amorphous InGaZnO4 of low density (5.53 g/cm³), O atom (bonded to 1 In and 2 Zn at 1.82 to 2.14 Å), defect-free, quenched sample 2
functional: HSE06 on r2SCAN geometries
remark: such values missed their lab check; a learned potential made the glass
¹⁷O NMR quadrupolar coupling parameter C_Q: 4.58 MHz